{"compound": "N at the Σ5(001) twist GB in fcc Ir", "system": "interstitial solute, areal density 1.35 nm⁻²", "method": "r2SCAN + Landauer transport", "remark": "this method missed its lab check on pure metals' clean boundaries; may not be converged", "Δγ_GB (specific resistance change from the clean GB) [fΩ m²]": -0.008, "RA product [fΩ m²]": 0.596, "mean probability of electron backscattering at the interface [%]": 54.7, "specific Landauer conductance (per unit area) [×10¹⁵ S/m²]": 0.9182}
{"compound": "Si at the Σ5(001) twist GB in fcc Al", "system": "sitting substitutionally on Al positions, solute excess counted as 2.51 solute atoms per nm²", "method": "LAK + Landauer transport", "remark": "the same calculation in r2SCAN missed its lab check on pure metals' clean boundaries; the solute changed the boundary's structure; may not be converged", "Δγ_GB (specific resistance change from the clean GB) [fΩ m²]": 0.013, "RA product [fΩ m²]": 0.316, "mean probability of electron backscattering at the interface [%]": 31.2, "specific Landauer conductance (per unit area) [×10¹⁵ S/m²]": 0.9889}
{"compound": "Mn occupying the Ru sublattice at the Σ9 (221)[1-10] symmetric tilt boundary of CsCl-structured RuAl", "system": "1.25 solute atoms/nm²", "method": "LDA + Landauer transport", "remark": "the same calculation in r2SCAN missed its lab check on pure metals' clean boundaries; what a magnetic solute adds depends strongly on the functional; may not be converged", "Δγ_GB (specific resistance change from the clean GB) [fΩ m²]": 0.158, "RA product [fΩ m²]": 0.974, "mean probability of electron backscattering at the interface [%]": 57.3, "specific Landauer conductance (per unit area) [×10¹⁵ S/m²]": 0.5884}
{"compound": "C at the bcc W Σ19(116)[1-10] STGB", "system": "interstitial solute, areal density 1.62 nm⁻²", "method": "PBEsol+SOC + Landauer transport", "remark": "the same calculation in r2SCAN missed its lab check on pure metals' clean boundaries; the functionals differ widely on the added resistance; may not be converged", "Δγ_GB (specific resistance change from the clean GB) [fΩ m²]": -0.050, "RA product [fΩ m²]": 1.37, "mean probability of electron backscattering at the interface [%]": 52.7, "specific Landauer conductance (per unit area) [×10¹⁵ S/m²]": 0.3844}
{"compound": "Cu-doped Σ11(113)[1-10] symmetric tilt grain boundary in bcc Mo", "system": "sitting substitutionally on Mo positions, solute excess counted as 1.01 solute atoms per nm²", "method": "LAK + Landauer transport", "remark": "the same calculation in r2SCAN missed its lab check on pure metals' clean boundaries; may not be converged", "Δγ_GB (specific resistance change from the clean GB) [fΩ m²]": 0.039, "RA product [fΩ m²]": 0.949, "mean probability of electron backscattering at the interface [%]": 52.7, "specific Landauer conductance (per unit area) [×10¹⁵ S/m²]": 0.5557}
{"compound": "B at the Σ17 (410)[001] symmetric tilt grain boundary in fcc Cu", "system": "interstitial, 3.79 solute atoms per nm²", "method": "LAK + Landauer transport", "remark": "the same calculation in r2SCAN missed its lab check on pure metals' clean boundaries; may not be converged", "Δγ_GB (specific resistance change from the clean GB) [fΩ m²]": 0.186, "RA product [fΩ m²]": 0.319, "mean probability of electron backscattering at the interface [%]": 26.5, "specific Landauer conductance (per unit area) [×10¹⁵ S/m²]": 0.8317}
{"compound": "Sn at the Σ7(321)[-111] symmetric tilt GB in fcc Rh", "system": "sitting substitutionally on Rh positions, solute excess counted as 3.7 solute atoms per nm²", "method": "PBEsol + Landauer transport", "remark": "the same calculation in r2SCAN missed its lab check on pure metals' clean boundaries; may not be converged", "Δγ_GB (specific resistance change from the clean GB) [fΩ m²]": 0.114, "RA product [fΩ m²]": 0.621, "mean probability of electron backscattering at the interface [%]": 58.7, "specific Landauer conductance (per unit area) [×10¹⁵ S/m²]": 0.9460}
{"compound": "S_Cu substitution at the (112)[1-10] STGB in θ-CuAl2", "system": "1.21 solute atoms/nm²", "method": "PBEsol + Landauer transport", "remark": "the same calculation in r2SCAN missed its lab check on pure metals' clean boundaries; may include another fault beside the boundary; a lower structure may exist; may not be converged", "Δγ_GB (specific resistance change from the clean GB) [fΩ m²]": 0.205, "RA product [fΩ m²]": 0.721, "mean probability of electron backscattering at the interface [%]": 42.6, "specific Landauer conductance (per unit area) [×10¹⁵ S/m²]": 0.5904}
{"compound": "Mg substituting for Ni at the Σ3 (111)[1-10] symmetric tilt grain boundary in CsCl-type NiAl", "system": "1.76 solute atoms per nm²", "method": "PBEsol + Landauer transport", "remark": "the same calculation in r2SCAN missed its lab check on pure metals' clean boundaries; may not be converged", "Δγ_GB (specific resistance change from the clean GB) [fΩ m²]": 0.060, "RA product [fΩ m²]": 0.739, "mean probability of electron backscattering at the interface [%]": 44.5, "specific Landauer conductance (per unit area) [×10¹⁵ S/m²]": 0.6020}
{"compound": "Ni at the (11-24)[1-100] symmetric tilt grain boundary in hcp Ru", "system": "substituting for Ru, 3.1 solute atoms per nm²", "method": "LAK + Landauer transport", "remark": "the same calculation in r2SCAN missed its lab check on pure metals' clean boundaries; may not be converged", "Δγ_GB (specific resistance change from the clean GB) [fΩ m²]": 0.013, "RA product [fΩ m²]": 0.762, "mean probability of electron backscattering at the interface [%]": 57.4, "specific Landauer conductance (per unit area) [×10¹⁵ S/m²]": 0.7530}
{"compound": "Mo substituting for Ni at the (101) twin boundary in MnP-type NiSi", "system": "0.99 solute atoms per nm²", "method": "r2SCAN + Landauer transport", "remark": "this method missed its lab check on pure metals' clean boundaries; a lower structure may exist; what a magnetic solute adds depends strongly on the functional; the functionals differ on the solute's moment; may not be converged", "Δγ_GB (specific resistance change from the clean GB) [fΩ m²]": 0.15, "RA product [fΩ m²]": 1.83, "mean probability of electron backscattering at the interface [%]": 53.3, "specific Landauer conductance (per unit area) [×10¹⁵ S/m²]": 0.2914}